- monoclinic Au2K3RbP2 [No. 6], neutral Au-on-K antisite defect (site 3 of 3), 32 atoms/cell: hybrid DFT (HSE06) calculated maximum gap around the Fermi energy 0.884 eV, calculated electronic gap between occupied and empty levels 0.884 eV
- cubic Bi4GaIn3 [No. 215], Ge at the Ga position, 1/4 substitution: DFT-PBEsol average DOS within approximately ±0.4 eV of the Fermi level 0.518 states/eV per atom
- hexagonal Ga3ZnSc3Ge2 [No. 189]: PET-OMat-S (machine-learned potential) incompressibility 78 GPa
- 1T-NbS2, Zn at the Nb position, 1/9 substitution: r2SCAN+D3(BJ) average DOS within approximately ±0.4 eV of the Fermi level 0.423 states/eV per atom
- monoclinic TeSe2 [No. 5], Ga at the Te position, 1/8 substitution: r2SCAN+rVV10 (remark: doubtful: it includes the strain energy of another functional's geometry) substitution energy E_sub -0.63 eV
- BaGeAs2 [I-42d]: DFT (r2SCAN) E_form -0.72 eV/atom
- rhombohedral Al3Au8 [No. 167]: DFT-PBEsol E_form -0.31 eV/atom
- trigonal Mo2NbHfN4 [No. 156], neutral Mo vacancy (site 1 of 2), 32-atom supercell, referenced to the pure elements: PET-OMat-S (machine-learned potential) energy of formation -0.67 eV
- orthorhombic PtVTi2N [No. 65]: PBEsol+DMFT largest persistent d-electron local moment in the paramagnet 0.675 μ_B, highest instantaneous on-site magnetic moment of the d electrons 1.963 μ_B, quasiparticle mass renormalization 1.604
- In4AlP2Sb3 [P1], neutral P vacancy (next to 4 In), 30-atom cell, from the pure elements: DFT-PBEsol energy of formation 1.82 eV
- CaRhGeSi2 [I4mm]: PBEsol+DMFT largest persistent d-electron local moment in the paramagnet 0.029 μ_B, highest instantaneous on-site magnetic moment of the d electrons 1.104 μ_B, quasiparticle mass renormalization 1.017
- orthorhombic Ga3NPAs(100) surface [No. 44], slab thickness = 7.4 Å: PET-OMAD-S+D3(BJ) (machine-learned potential) surface energy 1.02 J/m^2
- cubic NbAlSr2O6 [No. 225], Cl at the O position, 1/24 substitution: DFT (r2SCAN) mean dopant-site bond length (CN = 2) 2.263 Å, change in average atomic volume 3.593 %
- triclinic Al3Ag7 [No. 2], Sn at the Al position (next to 12 Ag), 1/9 substitution: DFT-PBEsol (remark: doubtful) average DOS within approximately ±0.4 eV of the Fermi level 0.262 states/eV per atom
- rhombohedral TaSc6O12(11-20) surface [No. 148], slab thickness = 9.2 Å: DFT (r2SCAN) average nearest-neighbor distance 1.946 Å, slab thickness between the outermost nuclei 8.346 Å, smallest interatomic separation 1.502 Å
- cubic AlCuPtMn(110) surface [No. 216], slab thickness = 4.2 Å: hybrid DFT (HSE06) magnetic moment 1.14 μB/atom
- Rh2O3(II)-type Ga2O3(100) surface, slab thickness = 11.0 Å: DFT (r2SCAN) VBM depth below vacuum 6.79 eV
- tetragonal Cu4Pt6WMo [No. 139]: DFT (r2SCAN) average DOS within approximately ±0.4 eV of the Fermi level 0.599 states/eV per atom, alloy formation enthalpy from the P4/mmm parent compounds MoPt3Cu2 and WPt3Cu2 -1.899 meV/atom
- GaAl3P2Sb2 [Cm], (010) surface, 8.2 Å film: r2SCAN+D3(BJ) VBM depth below vacuum 5.42 eV
- T′-La2CuO4 [I4/mmm]: DFT (r2SCAN) average DOS within approximately ±0.4 eV of the Fermi level 0.141 states/eV per atom
- KHoS2 [R-3m]: PBEsol+SOC (remark: not the ground state) largest atomic spin magnetic moment 3.638 μ_B, maximum on-site orbital magnetic moment (absolute value) 3.838 μ_B
- orthorhombic Li3Si [No. 71]: optPBE-vdW average DOS within approximately ±0.4 eV of the Fermi level 0.346 states/eV per atom
- trigonal Y3As2Bi [No. 164]: DFT-PBEsol C33 114.5 GPa, C44 62.12 GPa, ν (Hill average) 0.261, longitudinal sound velocity vl (polycrystalline) 4.415 km/s, speed of sound (shear waves, polycrystal) 2.510 km/s, Debye temperature ΘD from the average sound velocity 281.3 K
- trigonal Al2ScSi2(0001) surface [No. 164], slab thickness = 12.3 Å: DFT (r2SCAN) vacuum work function 4.18 eV